Compound, System, Functional, Remark, Segregation energy from a substitutional site in bulk NiAl (negative if bound) (most stable site) [eV]
S substituting for Ni at the Σ3 (111)[1-10] symmetric tilt grain boundary in CsCl-type NiAl, one solute atom per 0.57 nm², PBEsol, not checked against measurements, -1.36